Computed values

Task: estimate the r2SCAN+rVV10 result for Al2TeS4 (I4/m).
Answer: min. optical phonon freq. (Γ point) 116 cm^-1 and highest phonon frequency at Γ with the non-analytical term correction 510 cm^-1

Q: What does r2SCAN+rVV10 give for LiAlTe2 (I-42d)?
A: The min. optical phonon freq. (Γ point) is 53 cm^-1 and the highest phonon frequency at Γ with the non-analytical term correction is 358 cm^-1.